Computed values

According to PBEsol on HSE06 geometries, the aluminum–lithium complex (Al_Si–Li_i) in alpha-quartz SiO2 in P3221 (charge +1, spin 1/2, about C1 symmetry, nucleus: O with 2 Si at 1.59 to 1.64 Å, 2.58 Å from the atom with the most spin) (remark: HSE06, which gave the structure, may spread the hole too far) has a ¹⁷O hyperfine coupling (Axx + Ayy + Azz)/3 of -0.75 MHz, an anisotropic part b of the ¹⁷O hyperfine interaction (A∥ = a_iso + 2b) of -9.04 MHz, a CQ(¹⁷O) of -4.88 MHz and a Voronoi atomic spin population ρ of 0.054 electrons.
According to rev-vdW-DF2, the reaction CHCC(O)CHCHCC* → CHCCCHCHCC* + O* on Rh(100) has a TS C···O distance (bond cleavage) of 2.04 Å, an imaginary frequency of the transition state (magnitude, rigid slab) of 361 1/cm, a q_ads(TS), net Bader charge of -1.38 e and a zero-point energy correction to the forward activation energy of -0.08 eV.
According to r2SCAN meta-GGA, an O atom (bonded to 1 Ga and 3 Zn; to 1 Ga and 2 Zn without the defect; 3.81 Å from the defect) at an O vacancy with one H 4.0 Å away (charge -1; as H on metal; the missing O was bonded to 2 Ga and 2 Zn; the metals nearest to the vacant site are Ga at 1.3 Å, Zn at 1.8 Å, Zn at 2.1 Å, Zn at 3.2 Å and Zn at 3.4 Å) in amorphous Ga-Zn oxide (Ga:Zn = 1:1) (remark: such values missed their lab check; a learned potential made the glass; metals trap two of the electrons) has a C_Q(¹⁷O) of 2.13 MHz and an asymmetry parameter η of the electric field gradient tensor of 0.62.
At the DD-RSH-CAM level, K on Ga's site in GaAl3P4 in P-43m (an ordered alloy) (remark: a further charge may be stable) shows a maximum stable charge state of 1 e and a lowest stable defect charge state of -2 e.
At the r2SCAN with half a core hole level, an O atom (neighbours Ga at 1.81 Å (which has 4 O), Ga at 1.85 Å (4 O), Zn at 1.98 Å (4 O)) in amorphous In-Ga-Zn-O (In:Ga:Zn = 1:2:1) (defect-free, quenched sample 5, rearranged to a lower form, 1 eV broadening, energy scale calibrated to ZnO's measured peak) (remark: such values missed their lab check; a learned potential made the glass) shows an oxygen K-edge photoabsorption onset (defined by σ reaching 0.25 Mb) of 532.87 eV, a centroid energy of the O K-edge absorption spectrum between 528 and 548 eV of 539.51 eV, a X-ray absorption peak energy Ep (O K edge, 1st of 4 peaks) of 535.2 eV, an O K-edge NEXAFS peak energy (2nd peak out of 4) of 537.4 eV, an O K-edge absorption peak energy (3rd of 4 peaks) of 540.1 eV and an O K-edge XAS peak position (4th of 4 peaks) of 543.3 eV.
At the r2SCAN + harmonic transition-state theory level, a Si dangling bond (backed by two Si and one O) near the interface of HfSiO4 on Si(001) (0.7 Å into the Si from interface 1, the upper (001) face of Si against HfSiO4, total charge 0, reaction: Si-H + H′2 → Si-H′ + HH′) (remark: one path at one site in one model; only H's modes are counted; no tunnelling; the same calculation in HSE06 missed its lab check) shows a hydrogen/deuterium rate ratio of the forward reaction at 125 °C of 2.2 and a hydrogen/deuterium rate ratio of the forward reaction at 400 °C of 2.1.
According to LAK on r2SCAN geometries, an O atom (bonded to 1 In and 2 Ga; 3.61 Å from the defect) at an O vacancy holding one H (charge +1; as H on metal; the missing O was bonded to 1 In and 2 Ga; nearest metals Ga at 1.9 Å, In at 2.2 Å, Ga at 2.4 Å, Ga at 2.9 Å and Ga at 3.5 Å) in amorphous indium-gallium oxide (1:1 In:Ga) (remark: such values missed their lab check; a learned potential made the glass) has a C_Q(¹⁷O) of 4.83 MHz.
At the HSE06 hybrid DFT level, the barium–tantalum complex (Ba_Hf–Ta_Hf) in monoclinic HfO2 in P21/c (in its lowest form at each charge) (remark: the supercell may bias an open shell's anisotropy; not checked against measurements) shows a biaxial strain coefficient of the formation energy ((001) plane, tensile strain positive) in charge state -2, Fermi energy at the valence-band maximum of -407 meV/% and a linear coefficient of E_f(ε) for uniaxial stress in the [100] direction, ε > 0 in tension, charge state -2, εF at the VBM of -188 meV/%.
At the DFT (PBEsol) level, the band of the twist of CH2 bonded to C and N (3 modes per cell) at the reacting site after the step Si-H* + Hf(NEtMe)4 → Si-Hf(NEtMe)3* + HNEtMe on hydrogen-terminated silicon (111) with one hydrogen atom on every surface atom (1.2 nm² cell) (remark: not checked against measurements; the product may have lower forms) shows an IR band intensity per simulation cell (electric field along the surface normal) of 1.0 km/mol.
At the r2SCAN meta-GGA level, the antimony–vacancy complex (Sb_Ge–V_Ge) in rutile GeO2 (in its lowest form at each charge) (remark: not checked against measurements) shows a relaxation volume in charge state -3 with the Fermi level at the valence band maximum of 13.7 Å³, a relaxation volume at charge -3, Fermi level at the bottom of the conduction band of -11.0 Å³, a biaxial strain coefficient of the formation energy ((001) plane, tensile strain positive) in charge state -3, Fermi energy at the valence-band maximum of -353 meV/% and a linear coefficient of E_f(ε) for uniaxial stress in the [100] direction, ε > 0 in tension, charge state -3, εF at the VBM of -93 meV/%.
According to LC-ωPBE-D3(BJ)/SMD//B3LYP-D4, the Si-O bond-breaking step in wet etching of Ti silicate by aqueous HF (cluster model Si(OH)3-OTi(OH)3) (3 further explicit waters, etchant at 1 mol/L, associative path) (remark: this method missed its lab check; the metal has fewer neighbors than in many solids, so may react far more easily than its film; the metal may hold too few waters; forms with a further bridge, which can be much lower, were left out) has a Gibbs free energy barrier at 25 °C (largest rise from the reactants or any preceding minimum) of 40.2 kJ mol⁻¹ and a lg(k/s⁻¹) per bond from Eyring theory at 25 °C and c(etchant) = 1 mol/L of 5.8.
At the HSE06 hybrid DFT level, substitutional platinum on the silicon site in 3C-SiC (3C polytype, charge +1, spin 1/2, about C1 symmetry, nucleus: C with 4 Si at 1.88 to 1.89 Å, 4.76 Å from the atom with the most spin, mean of 2 alike) shows a ¹³C isotropic hyperfine parameter a_iso of 16.6 MHz, a ¹³C anisotropic hyperfine parameter b (A∥ = a + 2b) of 2.86 MHz, a Voronoi atomic spin population ρ of 0.027 electrons, a site-projected net spin of s character (PAW sphere) of 0.003 electrons and a l = 1 component of the spin population in the atom's PAW sphere of 0.015 electrons.